{"formula": "SrCa2F6(100) slab", "sg": "I4/mmm", "case": "7.8 Å thin film", "xc": "HSE06@PBE", "ionization potential (IP) [eV]": 8.53}